formula & symmetry & functional & Heyd–Scuseria–Ernzerhof (HSE06) bulk modulus B [GPa] & elastic shear modulus μ at the HSE06 level [GPa] & HSE06 Young's modulus [GPa] \\
\hline
orthorhombic Ba$_{2}$CuMoO$_{6}$ & Cmc2$_{1}$ & HSE06 & 93 & 51 & 129 \\
BaMg2Si2O7 & Cmcm & HSE06 & 90 & 35 & 93 \\